MnP-type NiGe, ε_biax = -0.75% in the (001) plane by PBE → density of states N(E) averaged over approximately EF ± 0.2 eV 0.335 states/eV per atom, energy difference ΔE with respect to the unstrained lattice 1.114 meV per atom, avg. in-plane stress (+ = tension) -1.675 GPa
Y4LaAs5 (space group R-3m) by LDA → mean atomic volume 24.0 A^3/atom
TiPb2SiO6 (space group P4/mmm) by SevenNet-l3i5 (machine-learned potential) → Hill shear modulus 94.56 GPa, polycrystalline Young's modulus (Hill) 244.3 GPa, elastic constant C11 360.5 GPa, elastic constant C12 108.2 GPa, elastic constant C13 143.5 GPa, elastic constant C33 261.2 GPa
ordered Sn0.1Si0.4Ge0.5 (space group R3m), ε_biax = +2% in the (11-20) plane by PBE → energy difference ΔE with respect to the unstrained lattice 7.896 meV per atom, avg. in-plane stress (+ = tension) 2.652 GPa